{"compound": "dried amorphous SiO2 substrate with exposed, strained silicon sites and 1.4 × 10¹⁴ free OH groups per cm²", "system": "intact adsorbed 1,2,4-triazole, coverage 0.69 × 10¹⁴ cm⁻²", "method": "r2SCAN on r2SCAN+rVV10 geometries", "remark": "one small patch, and a learned potential made the glass; the surface is metastable, as it has a lower form", "shift of the vacuum level by the adsorbate (relative to the adsorbate-free surface) [eV]": -1.21}
{"compound": "amorphous Al2O3 with 7.2 F per nm²", "system": "intact adsorbed AlCl3, coverage 0.90 per nm²", "method": "r2SCAN on r2SCAN+rVV10 geometries", "remark": "one small patch, and a learned potential made the glass; the surface is metastable, as it has a lower form; a bond of the surface opens", "shift of the vacuum level by the adsorbate (relative to the adsorbate-free surface) [eV]": 0.54}
{"compound": "bare Si(100), with buckled dimers (p(2×2))", "system": "intact adsorbed MgCp2, coverage 0.85 per nm²", "method": "r2SCAN on r2SCAN+rVV10 geometries", "remark": "partly dissociated, with a bond stretched by over 18%", "shift of the vacuum level by the adsorbate (relative to the adsorbate-free surface) [eV]": -1.36}